Relaxed structures from a DFT study of Ti on Mo's site in free-standing monolayer MoSSe (Janus 2H)

They can include metastable forms and reference structures, such as a clean host or a free molecule. Learned potentials proposed many of the starting structures, and made any amorphous part.

A slab (Mo35S36Se36Ti, charge +2, net moment 2 μB), relaxed in r2SCAN+rVV10:
108
Lattice="19.4219 0 0 -9.7109 16.8198 0 0 0 19" pbc="T T F"
Se 3.224 1.86 7.938
Se 6.472 1.873 7.894
Se 9.712 1.873 7.879
Se 12.952 1.874 7.894
Se 16.2 1.86 7.938
Se -1.624 4.688 7.897
Se 1.626 4.688 7.897
Se 4.86 4.666 7.894
Se 8.095 4.672 7.884
Se 11.329 4.672 7.884
Se 14.564 4.666 7.894
Se -3.242 7.476 7.878
Se 0.001 7.48 7.877
Se 3.244 7.476 7.878
Se 6.479 7.472 7.879
Se 9.712 7.473 7.884
Se 12.945 7.472 7.879
Se -4.856 10.272 7.878
Se -1.618 10.278 7.867
Se 1.62 10.277 7.867
Se 4.858 10.272 7.878
Se 8.1 10.277 7.894
Se 11.324 10.277 7.894
Se -6.461 13.067 7.897
Se -3.231 13.079 7.878
Se 0.001 13.082 7.867
Se 3.234 13.079 7.878
Se 6.464 13.067 7.897
Se 9.712 13.097 7.938
Se -4.837 15.881 7.897
Se -1.613 15.889 7.878
Se 1.615 15.889 7.878
Se 4.839 15.881 7.897
Se 0.001 1.883 7.973
Se -8.078 15.877 7.973
Se 8.081 15.877 7.973
Mo 6.492 0.003 9.583
Mo 9.712 0.002 9.571
Mo 12.931 0.003 9.583
Mo 4.858 2.803 9.599
Mo 8.099 2.803 9.578
Mo 11.324 2.803 9.578
Mo 14.567 2.802 9.599
Mo -1.627 2.872 9.631
Mo 1.629 2.871 9.631
Mo 0.002 5.623 9.584
Mo 3.25 5.619 9.583
Mo 6.478 5.61 9.578
Mo 9.712 5.606 9.575
Mo 12.946 5.611 9.578
Mo 16.173 5.619 9.583
Mo -1.619 8.417 9.567
Mo 1.621 8.417 9.566
Mo 4.859 8.408 9.571
Mo 8.091 8.404 9.578
Mo 11.333 8.404 9.578
Mo 14.565 8.407 9.571
Mo -3.23 11.207 9.567
Mo 0.001 11.212 9.558
Mo 3.232 11.207 9.566
Mo 6.47 11.195 9.583
Mo 9.712 11.211 9.599
Mo 12.954 11.195 9.584
Mo -8.036 13.973 9.631
Mo -4.839 14.007 9.584
Mo -1.61 14.013 9.567
Mo 1.612 14.013 9.567
Mo 4.842 14.006 9.584
Mo 8.039 13.973 9.631
Mo -6.408 16.793 9.631
Mo 6.411 16.792 9.631
Ti 0.002 -0.001 9.713
S 0.001 1.929 11.133
S 3.248 1.874 11.128
S 6.492 1.871 11.109
S 9.712 1.867 11.101
S 12.932 1.872 11.109
S 16.177 1.873 11.128
S -1.629 4.734 11.123
S 1.631 4.733 11.123
S 4.868 4.684 11.109
S 8.097 4.674 11.1
S 11.327 4.673 11.1
S 14.556 4.684 11.109
S -3.238 7.492 11.097
S 0.001 7.5 11.096
S 3.24 7.492 11.097
S 6.475 7.475 11.101
S 9.712 7.47 11.1
S 12.949 7.475 11.101
S -4.84 10.267 11.097
S -1.612 10.281 11.089
S 1.614 10.281 11.088
S 4.842 10.267 11.097
S 8.088 10.261 11.109
S 11.336 10.261 11.109
S -6.424 13.04 11.123
S 6.427 13.04 11.123
S -3.214 13.068 11.096
S 0.001 13.075 11.089
S 3.216 13.068 11.096
S 9.712 13.07 11.128
S -8.038 15.854 11.133
S -4.795 15.863 11.123
S -1.601 15.878 11.097
S 1.604 15.877 11.097
S 4.797 15.863 11.123
S 8.041 15.854 11.133

A slab (Mo35S36Se36Ti, charge +2), relaxed in r2SCAN+rVV10:
108
Lattice="19.4219 0 0 -9.7109 16.8198 0 0 0 19" pbc="T T F"
Se 3.21 1.854 7.947
Se 6.466 1.874 7.894
Se 9.711 1.872 7.875
Se 12.948 1.871 7.889
Se 16.199 1.867 7.933
Se -1.627 4.685 7.9
Se 1.623 4.699 7.891
Se 4.856 4.661 7.895
Se 8.09 4.67 7.882
Se 11.327 4.672 7.879
Se 14.563 4.664 7.892
Se -3.244 7.478 7.87
Se -0.001 7.481 7.873
Se 3.242 7.476 7.876
Se 6.478 7.473 7.876
Se 9.71 7.472 7.878
Se 12.94 7.471 7.874
Se -4.856 10.27 7.87
Se -1.621 10.277 7.861
Se 1.619 10.279 7.862
Se 4.857 10.272 7.873
Se 8.095 10.276 7.889
Se 11.322 10.278 7.891
Se -6.47 13.069 7.901
Se -3.232 13.078 7.872
Se 0.001 13.081 7.861
Se 3.232 13.078 7.871
Se 6.47 13.072 7.908
Se 9.716 13.091 7.931
Se -4.83 15.875 7.891
Se -1.615 15.889 7.876
Se 1.615 15.889 7.874
Se 4.843 15.883 7.906
Se 0.006 1.889 7.985
Se -8.073 15.882 7.981
Se 8.086 15.882 7.967
Mo 6.489 0.005 9.582
Mo 9.709 0 9.567
Mo 12.926 0.005 9.581
Mo 4.847 2.797 9.602
Mo 8.099 2.8 9.576
Mo 11.324 2.805 9.574
Mo 14.562 2.798 9.597
Mo -1.644 2.86 9.635
Mo 1.619 2.9 9.635
Mo -3.25 5.627 9.579
Mo -0.001 5.627 9.582
Mo 3.249 5.616 9.583
Mo 6.474 5.612 9.576
Mo 9.709 5.604 9.572
Mo 12.943 5.609 9.573
Mo -1.621 8.416 9.561
Mo 1.618 8.421 9.563
Mo 4.856 8.407 9.568
Mo 8.093 8.404 9.574
Mo 11.328 8.403 9.573
Mo 14.564 8.408 9.566
Mo -6.461 11.191 9.578
Mo -3.233 11.207 9.56
Mo -0.002 11.211 9.553
Mo 3.231 11.209 9.562
Mo 6.466 11.19 9.581
Mo 9.705 11.209 9.597
Mo -8.064 13.968 9.633
Mo -4.837 14.004 9.581
Mo -1.608 14.01 9.562
Mo 1.612 14.012 9.562
Mo 4.83 14 9.584
Mo 8.066 13.995 9.629
Mo -6.391 16.772 9.634
Mo 6.437 16.801 9.629
Ti 9.703 16.807 9.72
S 0.006 1.931 11.124
S 3.231 1.866 11.124
S 6.49 1.873 11.111
S 9.713 1.865 11.099
S 12.925 1.868 11.109
S 16.17 1.886 11.137
S -1.637 4.736 11.118
S 4.868 4.682 11.111
S 8.093 4.672 11.098
S 11.325 4.676 11.098
S 14.555 4.683 11.104
S 1.626 4.752 11.131
S -3.24 7.497 11.096
S -0.001 7.503 11.094
S 3.236 7.494 11.095
S 6.474 7.478 11.1
S 9.712 7.468 11.098
S 12.945 7.474 11.097
S -4.838 10.264 11.096
S -1.616 10.28 11.084
S 1.612 10.284 11.086
S 4.841 10.267 11.096
S 8.08 10.258 11.109
S 11.336 10.263 11.104
S -6.43 13.036 11.116
S 6.434 13.045 11.112
S -3.212 13.067 11.094
S 0.002 13.072 11.086
S 3.208 13.065 11.099
S 9.719 13.055 11.139
S 8.028 15.849 11.135
S -8.03 15.858 11.127
S -4.783 15.85 11.129
S -1.603 15.875 11.094
S 1.602 15.878 11.095
S 4.802 15.865 11.112

A slab (Mo35S36Se36Ti), relaxed in r2SCAN+rVV10:
108
Lattice="19.4219 0 0 -9.7109 16.8198 0 0 0 19" pbc="T T F"
Se -0.001 1.885 7.946
Se 3.232 1.866 7.913
Se 6.473 1.871 7.892
Se 9.712 1.872 7.885
Se 12.953 1.871 7.895
Se 16.199 1.861 7.929
Se -1.62 4.691 7.895
Se 1.625 4.681 7.899
Se 4.857 4.67 7.892
Se 8.094 4.673 7.886
Se 11.33 4.672 7.887
Se 14.567 4.667 7.894
Se -3.239 7.479 7.881
Se 0.003 7.482 7.879
Se 3.241 7.478 7.879
Se 6.478 7.474 7.885
Se 9.712 7.476 7.888
Se 12.946 7.474 7.885
Se -4.853 10.274 7.881
Se -1.617 10.279 7.874
Se 1.619 10.279 7.875
Se 4.854 10.273 7.882
Se 8.097 10.282 7.895
Se 11.326 10.281 7.894
Se -6.457 13.07 7.894
Se -3.229 13.08 7.88
Se 0 13.082 7.875
Se 3.23 13.078 7.882
Se 6.459 13.069 7.896
Se 9.711 13.099 7.931
Se -8.079 15.875 7.947
Se -4.845 15.886 7.898
Se -1.614 15.887 7.879
Se 1.614 15.887 7.882
Se 4.838 15.879 7.897
Se 8.077 15.875 7.963
Mo 3.277 0.002 9.609
Mo 9.71 -0.001 9.574
Mo 1.639 2.836 9.609
Mo 4.858 2.805 9.589
Mo 8.096 2.805 9.578
Mo 11.328 2.804 9.579
Mo 14.567 2.805 9.594
Mo -1.622 2.861 9.615
Mo -3.244 5.622 9.581
Mo 0.002 5.629 9.582
Mo 3.244 5.623 9.58
Mo 6.478 5.608 9.578
Mo 9.712 5.607 9.577
Mo 12.947 5.608 9.579
Mo -4.854 8.41 9.573
Mo -1.617 8.417 9.569
Mo 1.62 8.416 9.57
Mo 4.855 8.409 9.574
Mo 8.093 8.408 9.579
Mo 11.331 8.408 9.579
Mo -6.464 11.199 9.581
Mo -3.229 11.21 9.569
Mo 0.001 11.213 9.566
Mo 3.231 11.208 9.571
Mo 6.464 11.198 9.583
Mo 9.713 11.212 9.595
Mo -8.04 13.982 9.616
Mo -4.835 14.007 9.582
Mo -1.611 14.015 9.57
Mo 1.612 14.013 9.571
Mo 4.835 14.004 9.584
Mo 8.04 13.976 9.62
Mo -3.218 16.817 9.58
Mo 3.219 16.817 9.583
Mo 6.415 16.798 9.62
Ti 0.019 0.011 9.677
S -0.001 1.93 11.113
S 3.252 1.877 11.126
S 6.485 1.868 11.103
S 9.711 1.868 11.099
S 12.938 1.869 11.107
S 16.183 1.873 11.12
S -1.624 4.726 11.115
S 1.63 4.713 11.111
S 4.861 4.682 11.104
S 8.095 4.673 11.101
S 11.328 4.673 11.101
S 14.563 4.683 11.107
S -3.236 7.49 11.099
S 0.002 7.497 11.099
S 3.238 7.488 11.1
S 6.473 7.475 11.1
S 9.712 7.473 11.101
S 12.95 7.476 11.1
S -4.842 10.271 11.099
S -1.613 10.281 11.093
S 1.614 10.28 11.093
S 4.842 10.269 11.1
S 8.088 10.27 11.108
S 11.337 10.27 11.108
S -6.427 13.049 11.116
S 6.428 13.045 11.122
S -3.216 13.072 11.099
S 0 13.077 11.093
S 3.216 13.07 11.1
S 9.714 13.079 11.119
S -8.04 15.853 11.113
S -4.814 15.874 11.111
S -1.606 15.879 11.1
S 1.604 15.878 11.1
S 4.802 15.864 11.121
S 8.049 15.86 11.109

A slab (Mo35S36Se36Ti, net moment 2 μB), relaxed in r2SCAN+rVV10:
108
Lattice="19.4219 0 0 -9.7109 16.8198 0 0 0 19" pbc="T T F"
Se 3.222 1.862 7.929
Se 6.47 1.87 7.891
Se 9.711 1.87 7.884
Se 12.951 1.869 7.89
Se 16.199 1.863 7.926
Se -1.621 4.691 7.889
Se 1.622 4.692 7.889
Se 4.855 4.667 7.894
Se 8.092 4.671 7.887
Se 11.33 4.671 7.887
Se 14.567 4.667 7.894
Se -3.241 7.479 7.882
Se 0 7.482 7.883
Se 3.241 7.478 7.882
Se 6.476 7.473 7.884
Se 9.711 7.473 7.884
Se 12.946 7.473 7.884
Se -4.856 10.276 7.878
Se -1.619 10.279 7.875
Se 1.618 10.278 7.875
Se 4.855 10.275 7.879
Se 8.093 10.276 7.889
Se 11.328 10.277 7.889
Se -6.476 13.077 7.896
Se -3.235 13.077 7.879
Se -0.001 13.08 7.874
Se 3.234 13.076 7.879
Se 6.475 13.076 7.897
Se 9.711 13.082 7.901
Se -8.082 15.885 7.931
Se -4.839 15.876 7.888
Se -1.616 15.885 7.881
Se 1.614 15.885 7.881
Se 4.838 15.876 7.888
Se 8.081 15.884 7.929
Se 0.001 1.887 7.955
Mo 6.486 -0.002 9.58
Mo 9.71 -0.002 9.573
Mo 12.935 -0.001 9.579
Mo 4.86 2.801 9.592
Mo 8.094 2.801 9.578
Mo 11.328 2.801 9.578
Mo 14.562 2.8 9.591
Mo -1.63 2.874 9.615
Mo 1.629 2.876 9.616
Mo -3.241 5.62 9.581
Mo 0 5.623 9.582
Mo 3.241 5.62 9.582
Mo 6.474 5.608 9.579
Mo 9.711 5.605 9.576
Mo 12.948 5.607 9.578
Mo -4.856 8.411 9.573
Mo -1.62 8.417 9.571
Mo 1.62 8.417 9.571
Mo 4.856 8.411 9.573
Mo 8.093 8.406 9.576
Mo 11.329 8.406 9.576
Mo -6.464 11.202 9.577
Mo -3.234 11.209 9.569
Mo -0.001 11.212 9.566
Mo 3.233 11.209 9.569
Mo 6.464 11.2 9.577
Mo 9.71 11.208 9.584
Mo -4.842 14.008 9.579
Mo -1.614 14.011 9.569
Mo 1.613 14.011 9.569
Mo 4.84 14.006 9.579
Mo 8.091 13.988 9.6
Mo 11.33 13.986 9.601
Mo -6.424 16.783 9.607
Mo 6.425 16.784 9.606
Ti 9.709 16.791 9.66
S 0 1.906 11.113
S 3.236 1.867 11.111
S 6.484 1.866 11.108
S 9.711 1.865 11.099
S 12.938 1.866 11.107
S 16.185 1.867 11.11
S -1.625 4.725 11.124
S 1.625 4.726 11.126
S 4.861 4.678 11.107
S 8.094 4.672 11.1
S 11.328 4.672 11.1
S 14.562 4.678 11.105
S -3.239 7.49 11.099
S 0 7.496 11.098
S 3.239 7.49 11.1
S 6.474 7.476 11.099
S 9.711 7.473 11.1
S 12.948 7.476 11.099
S -4.847 10.274 11.099
S -1.616 10.282 11.093
S 1.615 10.282 11.093
S 4.847 10.274 11.099
S 8.087 10.27 11.101
S 11.334 10.271 11.1
S -6.456 13.06 11.107
S -3.224 13.071 11.097
S -0.001 13.076 11.093
S 3.223 13.071 11.097
S 6.455 13.059 11.106
S 9.711 13.062 11.124
S -8.046 15.863 11.12
S -4.812 15.863 11.117
S -1.609 15.877 11.097
S 1.608 15.877 11.096
S 4.812 15.863 11.114
S 8.043 15.862 11.12

A slab (Mo35S36Se36Ti, charge +1, net moment 1 μB), relaxed in r2SCAN+rVV10:
108
Lattice="19.4219 0 0 -9.7109 16.8198 0 0 0 19" pbc="T T F"
Se 3.228 1.86 7.934
Se 6.472 1.873 7.896
Se 9.711 1.873 7.883
Se 12.95 1.873 7.893
Se 16.195 1.863 7.931
Se -1.623 4.688 7.899
Se 1.625 4.691 7.896
Se 4.858 4.669 7.895
Se 8.093 4.673 7.887
Se 11.328 4.673 7.886
Se 14.564 4.669 7.894
Se -3.241 7.479 7.882
Se 0.001 7.482 7.882
Se 3.242 7.478 7.883
Se 6.477 7.473 7.885
Se 9.711 7.474 7.887
Se 12.944 7.473 7.883
Se -4.855 10.272 7.881
Se -1.618 10.278 7.875
Se 1.618 10.278 7.875
Se 4.856 10.273 7.882
Se 8.096 10.278 7.893
Se 11.325 10.278 7.895
Se -6.459 13.067 7.892
Se -3.231 13.078 7.882
Se 0 13.082 7.874
Se 3.231 13.078 7.88
Se 6.461 13.067 7.894
Se 9.714 13.094 7.932
Se -4.835 15.88 7.893
Se -1.613 15.888 7.881
Se 1.613 15.888 7.88
Se 4.84 15.881 7.897
Se 0.003 1.883 7.963
Se -8.074 15.875 7.963
Se 8.082 15.876 7.961
Mo 6.49 0 9.583
Mo 9.711 0.002 9.574
Mo 12.93 0.001 9.582
Mo 4.858 2.807 9.598
Mo 8.097 2.804 9.58
Mo 11.326 2.804 9.579
Mo 14.564 2.804 9.596
Mo -1.631 2.861 9.625
Mo 1.624 2.869 9.623
Mo -3.247 5.621 9.583
Mo 0.002 5.626 9.585
Mo 3.247 5.619 9.585
Mo 6.476 5.609 9.581
Mo 9.711 5.607 9.578
Mo 12.945 5.609 9.579
Mo -1.619 8.416 9.572
Mo 1.62 8.417 9.572
Mo 4.857 8.409 9.575
Mo 8.091 8.406 9.58
Mo 11.331 8.405 9.579
Mo 14.565 8.409 9.574
Mo -6.466 11.199 9.583
Mo -3.232 11.208 9.571
Mo 0 11.213 9.566
Mo 3.232 11.209 9.571
Mo 6.468 11.198 9.583
Mo 9.709 11.209 9.596
Mo -8.037 13.967 9.623
Mo -4.841 14.008 9.583
Mo -1.611 14.015 9.571
Mo 1.613 14.014 9.57
Mo 4.84 14.005 9.583
Mo 8.039 13.979 9.62
Mo -6.403 16.796 9.624
Mo 6.418 16.801 9.623
Ti -9.705 16.816 9.696
S 0.002 1.926 11.126
S 3.247 1.869 11.123
S 6.488 1.871 11.11
S 9.712 1.869 11.103
S 12.934 1.869 11.109
S 16.173 1.875 11.126
S -1.629 4.727 11.12
S 1.628 4.729 11.125
S 4.865 4.684 11.113
S 8.096 4.673 11.103
S 11.326 4.674 11.102
S 14.558 4.684 11.109
S -3.239 7.491 11.101
S 0 7.498 11.101
S 3.239 7.49 11.102
S 6.474 7.476 11.104
S 9.712 7.472 11.103
S 12.948 7.475 11.103
S -4.843 10.269 11.101
S -1.614 10.281 11.095
S 1.614 10.282 11.095
S 4.844 10.27 11.101
S 8.086 10.265 11.111
S 11.334 10.266 11.108
S -6.427 13.043 11.125
S 6.43 13.046 11.122
S -3.219 13.071 11.099
S 0.001 13.078 11.094
S 3.218 13.07 11.1
S 9.715 13.073 11.121
S -8.041 15.855 11.126
S -4.798 15.863 11.126
S -1.604 15.879 11.101
S 1.605 15.88 11.1
S 4.803 15.866 11.118
S 8.043 15.854 11.125

A slab (Mo35S36Se36Ti, charge +1, net moment 3 μB), relaxed in r2SCAN+rVV10:
108
Lattice="19.4219 0 0 -9.7109 16.8198 0 0 0 19" pbc="T T F"
Se 3.225 1.861 7.928
Se 6.471 1.872 7.885
Se 9.712 1.872 7.874
Se 12.951 1.871 7.888
Se 16.196 1.861 7.931
Se -1.623 4.684 7.887
Se 1.622 4.685 7.886
Se 4.857 4.667 7.885
Se 8.093 4.672 7.877
Se 11.329 4.671 7.878
Se 14.565 4.666 7.887
Se -3.242 7.475 7.872
Se 0 7.477 7.873
Se 3.242 7.475 7.872
Se 6.478 7.473 7.873
Se 9.711 7.474 7.877
Se 12.944 7.472 7.874
Se -4.858 10.274 7.872
Se -1.619 10.277 7.862
Se 1.62 10.278 7.862
Se 4.858 10.274 7.873
Se 8.097 10.279 7.887
Se 11.324 10.279 7.887
Se -6.464 13.071 7.886
Se -3.235 13.08 7.873
Se 0.001 13.082 7.862
Se 3.236 13.081 7.875
Se 6.465 13.072 7.889
Se 9.711 13.095 7.93
Se -4.841 15.881 7.886
Se -1.615 15.888 7.872
Se 1.617 15.889 7.874
Se 4.843 15.882 7.889
Se 0.001 1.878 7.957
Se -8.083 15.879 7.957
Se 8.083 15.879 7.96
Mo 6.487 0 9.575
Mo 9.711 0.002 9.565
Mo 12.935 0 9.578
Mo 4.861 2.805 9.589
Mo 8.097 2.803 9.57
Mo 11.325 2.803 9.571
Mo 14.561 2.806 9.592
Mo -1.628 2.868 9.619
Mo 1.628 2.868 9.618
Mo -3.244 5.616 9.576
Mo 0 5.618 9.576
Mo 3.244 5.616 9.574
Mo 6.476 5.609 9.569
Mo 9.711 5.606 9.568
Mo 12.946 5.609 9.571
Mo -1.62 8.415 9.56
Mo 1.62 8.415 9.559
Mo 4.858 8.408 9.564
Mo 8.091 8.405 9.57
Mo 11.331 8.405 9.571
Mo 14.564 8.408 9.564
Mo -6.469 11.201 9.575
Mo -3.232 11.207 9.559
Mo 0 11.212 9.553
Mo 3.233 11.208 9.561
Mo 6.469 11.201 9.577
Mo 9.711 11.207 9.591
Mo -8.039 13.975 9.619
Mo -4.845 14.009 9.576
Mo -1.612 14.014 9.56
Mo 1.612 14.014 9.561
Mo 4.845 14.01 9.579
Mo 8.041 13.975 9.622
Mo -6.412 16.794 9.618
Mo 6.412 16.795 9.622
Ti 0.001 -0.001 9.69
S 0 1.921 11.136
S 3.247 1.874 11.117
S 6.489 1.87 11.102
S 9.71 1.867 11.094
S 12.933 1.871 11.104
S 16.176 1.874 11.121
S -1.626 4.726 11.121
S 1.627 4.725 11.12
S 4.865 4.683 11.102
S 8.095 4.673 11.092
S 11.326 4.674 11.093
S 14.557 4.684 11.104
S -3.238 7.489 11.09
S 0 7.495 11.089
S 3.239 7.489 11.09
S 6.473 7.474 11.093
S 9.711 7.471 11.093
S 12.949 7.475 11.094
S -4.844 10.269 11.09
S -1.614 10.28 11.083
S 1.614 10.28 11.083
S 4.844 10.269 11.091
S 8.087 10.263 11.104
S 11.335 10.264 11.103
S -6.43 13.047 11.121
S 6.431 13.046 11.123
S -3.219 13.071 11.089
S 0 13.075 11.083
S 3.219 13.071 11.09
S 9.712 13.071 11.12
S -8.045 15.857 11.137
S -4.804 15.865 11.12
S -1.605 15.879 11.09
S 1.605 15.878 11.092
S 4.804 15.865 11.125
S 8.048 15.859 11.138

A slab (Mo35S36Se36Ti, charge +1, net moment 1 μB), relaxed in HSE06:
108
Lattice="19.289 0 0 -9.6445 16.7047 0 0 0 19" pbc="T T F"
Se 3.207 1.848 7.943
Se 6.428 1.86 7.898
Se 9.645 1.861 7.886
Se 12.862 1.859 7.898
Se 16.084 1.85 7.943
Se 4.825 4.637 7.897
Se 8.038 4.64 7.889
Se 11.251 4.64 7.889
Se 14.465 4.636 7.898
Se -1.611 4.657 7.899
Se 1.613 4.658 7.897
Se -3.22 7.426 7.883
Se 0.001 7.43 7.883
Se 3.221 7.426 7.884
Se 6.434 7.422 7.887
Se 9.645 7.423 7.889
Se 12.856 7.421 7.886
Se -4.823 10.202 7.883
Se -1.607 10.208 7.874
Se 1.609 10.208 7.874
Se 4.824 10.203 7.884
Se 8.041 10.208 7.898
Se 11.247 10.207 7.898
Se -6.415 12.978 7.894
Se -3.209 12.989 7.883
Se 0.001 12.993 7.874
Se 3.211 12.989 7.884
Se 6.417 12.978 7.897
Se 9.647 13.003 7.944
Se -4.802 15.771 7.893
Se -1.602 15.78 7.883
Se 1.604 15.78 7.883
Se 4.806 15.772 7.9
Se 0.002 1.871 7.974
Se -8.018 15.766 7.975
Se 8.024 15.767 7.975
Mo 9.645 0.002 9.568
Mo 12.843 0 9.579
Mo 4.83 2.79 9.593
Mo 8.042 2.784 9.574
Mo 11.249 2.785 9.575
Mo 14.46 2.788 9.594
Mo -1.622 2.853 9.625
Mo 1.617 2.858 9.622
Mo -3.223 5.583 9.579
Mo 0.002 5.587 9.58
Mo 3.224 5.581 9.579
Mo 6.432 5.57 9.575
Mo 9.645 5.568 9.572
Mo 12.857 5.57 9.575
Mo 8.037 8.349 9.575
Mo 11.254 8.348 9.574
Mo -1.608 8.359 9.563
Mo 1.61 8.359 9.564
Mo 4.825 8.351 9.569
Mo 14.465 8.351 9.568
Mo -6.42 11.124 9.578
Mo -3.209 11.131 9.563
Mo 0 11.136 9.557
Mo 3.21 11.131 9.564
Mo 6.423 11.122 9.58
Mo 9.643 11.127 9.594
Mo -7.974 13.865 9.623
Mo -4.808 13.912 9.578
Mo -1.6 13.919 9.563
Mo 1.601 13.918 9.564
Mo 4.807 13.909 9.581
Mo 7.978 13.875 9.623
Mo -6.35 16.678 9.623
Mo -3.199 16.703 9.578
Mo 6.362 16.682 9.626
Ti -9.638 16.701 9.702
S 0.002 1.919 11.126
S 3.228 1.858 11.112
S 6.446 1.857 11.098
S 9.645 1.855 11.09
S 12.843 1.857 11.1
S 16.061 1.864 11.117
S 8.041 4.641 11.09
S 11.249 4.642 11.09
S -1.616 4.702 11.115
S 1.618 4.702 11.118
S 4.832 4.654 11.1
S 14.458 4.654 11.099
S -3.216 7.441 11.087
S 0.001 7.448 11.086
S 3.217 7.44 11.087
S 6.43 7.424 11.09
S 9.645 7.42 11.09
S 12.861 7.424 11.09
S -4.809 10.198 11.087
S -1.603 10.211 11.079
S 1.603 10.211 11.08
S 4.81 10.198 11.088
S 8.03 10.193 11.101
S 11.259 10.193 11.098
S -6.378 12.952 11.119
S -3.194 12.981 11.084
S 0 12.987 11.079
S 3.194 12.98 11.087
S 6.381 12.953 11.119
S 9.65 12.98 11.113
S -7.98 15.744 11.126
S 7.984 15.744 11.126
S -4.761 15.752 11.119
S -1.592 15.77 11.087
S 1.592 15.77 11.088
S 4.764 15.754 11.116

A slab (Mo35S36Se36Ti, charge +1, net moment 3 μB), relaxed in HSE06:
108
Lattice="19.289 0 0 -9.6445 16.7047 0 0 0 19" pbc="T T F"
Se 3.207 1.851 7.938
Se 6.429 1.859 7.895
Se 9.645 1.86 7.884
Se 12.861 1.859 7.895
Se 16.083 1.851 7.937
Se 4.826 4.637 7.894
Se 8.039 4.64 7.888
Se 11.252 4.64 7.888
Se 14.464 4.637 7.894
Se -1.611 4.658 7.89
Se 1.613 4.658 7.89
Se -3.219 7.426 7.883
Se 0.001 7.429 7.883
Se 3.221 7.426 7.883
Se 6.434 7.422 7.884
Se 9.645 7.423 7.888
Se 12.856 7.422 7.884
Se -4.823 10.203 7.883
Se -1.607 10.208 7.874
Se 1.608 10.208 7.874
Se 4.824 10.203 7.883
Se 8.041 10.207 7.895
Se 11.249 10.207 7.895
Se -6.416 12.979 7.89
Se -3.21 12.99 7.883
Se 0.001 12.993 7.874
Se 3.211 12.99 7.883
Se 6.417 12.979 7.89
Se 9.645 13.002 7.938
Se -4.804 15.771 7.89
Se -1.603 15.78 7.883
Se 1.604 15.78 7.883
Se 4.805 15.771 7.89
Se 0.001 1.872 7.963
Se -8.022 15.768 7.963
Se 8.023 15.768 7.963
Mo 6.443 -0.001 9.576
Mo 9.645 0.002 9.567
Mo 12.848 -0.001 9.576
Mo 4.832 2.789 9.589
Mo 8.041 2.784 9.573
Mo 11.249 2.784 9.573
Mo 14.458 2.789 9.589
Mo -1.619 2.86 9.616
Mo 1.62 2.86 9.616
Mo -3.22 5.579 9.576
Mo 0.001 5.581 9.576
Mo 3.221 5.579 9.576
Mo 6.432 5.571 9.573
Mo 9.645 5.568 9.571
Mo 12.858 5.571 9.573
Mo 8.036 8.349 9.573
Mo 11.254 8.349 9.573
Mo -1.609 8.358 9.563
Mo 1.61 8.358 9.563
Mo 4.825 8.351 9.567
Mo 14.465 8.351 9.567
Mo -6.422 11.126 9.576
Mo -3.21 11.131 9.563
Mo 0.001 11.136 9.557
Mo 3.211 11.131 9.563
Mo 6.423 11.126 9.576
Mo 9.645 11.125 9.589
Mo -7.976 13.872 9.616
Mo -4.81 13.913 9.576
Mo -1.6 13.919 9.563
Mo 1.602 13.919 9.563
Mo 4.811 13.913 9.576
Mo 7.977 13.872 9.616
Mo -6.357 16.676 9.616
Mo 6.358 16.676 9.616
Ti 0 0 9.688
S 0.001 1.913 11.126
S 3.225 1.861 11.106
S 6.445 1.857 11.097
S 9.645 1.855 11.089
S 12.845 1.857 11.097
S 16.065 1.861 11.106
S 8.041 4.642 11.088
S 11.249 4.642 11.088
S -1.615 4.697 11.116
S 1.616 4.697 11.116
S 4.832 4.652 11.097
S 14.459 4.652 11.097
S -3.216 7.438 11.085
S 0.001 7.444 11.083
S 3.217 7.438 11.085
S 6.43 7.424 11.089
S 9.645 7.42 11.088
S 12.86 7.424 11.089
S -4.811 10.2 11.086
S -1.603 10.21 11.079
S 1.604 10.21 11.079
S 4.812 10.2 11.085
S 8.031 10.194 11.097
S 11.259 10.194 11.097
S -6.383 12.957 11.116
S -3.197 12.982 11.084
S 0.001 12.987 11.079
S 3.198 12.982 11.083
S 6.385 12.957 11.116
S 9.645 12.981 11.106
S -7.987 15.748 11.126
S 7.988 15.747 11.126
S -4.768 15.755 11.116
S -1.594 15.771 11.086
S 1.595 15.771 11.085
S 4.769 15.754 11.116
